Simulation summary

the reaction SiHCl3* → SiHCl2* + Cl* on Si-terminated CoSi2(111) precovered with 3.4 (EtCp) per nm², 1.49 nm² cell by rev-vdW-DF2 (remark: not checked against measurements; the layer rearranges into a lower form than its reference; the layer has a lower arrangement that the search missed) -> reaction energy at infinite separation of the adsorbed species -0.10 eV
slab model of the tetragonal HfO2 (101) surface (P42/nmc, free-standing, 6 cation layers), indexing cell 3.6 Å × 3.6 Å × 5.2 Å, H2O uptake of 2 per 45 Å² per side by r2SCAN on r2SCAN+rVV10 geometries (remark: not checked against measurements; it may have no barrier to the lower form; only metastable) -> E_rel w.r.t. monoclinic P21/c bulk and H2O(g) at 0 K 204.5 meV per cation